Simulation summary

Compound; Space group; Method; Remark; Top optical phonon [cm⁻¹]
cubic indium germanide InGe; F-43m; AM05; without LO-TO splitting; 166
rhombohedral C2Cr3N5Ti4; R3m; SevenNet-0 (machine-learned potential); without LO-TO splitting; 634
orthorhombic Sc6ZnAl5 intermetallic; Cmmm; PET-OMat-S (machine-learned potential); without LO-TO splitting; 322
AlMo3; Fm-3m; PET-OMat-S (machine-learned potential); without LO-TO splitting; 320